Calculated properties

With r2SCAN+rVV10, we obtain for CaAsSe3 in P21/c a mean Bader basin volume V_Bader of Ca of 14.7 Å3, a mean Bader basin volume V_Bader of As of 17.4 Å3 and a mean Bader basin volume V_Bader of Se of 32.4 Å3.
Calculations on Rh4TiMg3 in R-3m with DFT-r2SCAN yield a mean Bader basin volume V_Bader of Mg of 5.1 Å3, a mean Bader basin volume V_Bader of Ti of 9.4 Å3 and a mean Bader basin volume V_Bader of Rh of 23.1 Å3.
Calculations on ZnFe13Pr6 in I4/mcm with DFT-r2SCAN yield a mean Bader basin volume V_Bader of Pr of 25.9 Å3, a mean Bader basin volume V_Bader of Fe of 15.0 Å3 and a mean Bader basin volume V_Bader of Zn of 32.3 Å3.
With DFT-r2SCAN, we obtain for Rh7Yb4As6 in Im-3m a mean Bader basin volume V_Bader of Yb of 13.9 Å3, a mean Bader basin volume V_Bader of Rh of 17.4 Å3 and a mean Bader basin volume V_Bader of As of 18.5 Å3.